According to EAM (force field), intermetallic Fe2CoPd (space group P4/mmm, tetragonal) (-3% biaxial strain in the (001) plane) (remark: without LO-TO splitting) has a highest phonon wavenumber at q = 0 (without LO–TO splitting) of 291 cm^-1.